When W3MoS8 [Imm2] is calculated with PBE+D3(BJ), the lattice parameter a is 3.153 angstrom, the lattice parameter b is 24.23 angstrom, the c-axis length is 5.461 angstrom, the mass density is 7.198 g/cm^3, the mean NN distance is 2.404 angstrom and the min. Mo–1NN distance is 2.401 angstrom. When Au8S [Immm] (starting from the Immm structure) is calculated with DFT (PBEsol), the lattice parameter a is 5.800 angstrom, the lattice parameter b is 7.316 angstrom, the c-axis length is 7.953 angstrom, the mass density is 15.82 g/cm^3, the mean NN distance is 2.510 angstrom and the shortest interatomic distance involving Au is 2.352 angstrom.